Computed values

r2SCAN meta-GGA run on CaMgO2 (space group Pmmn) finished: rigidity modulus = 93 GPa, E = 226 GPa
r2SCAN meta-GGA run on BaCd2O8P2 (space group R-3) finished: rigidity modulus = 35 GPa, E = 90 GPa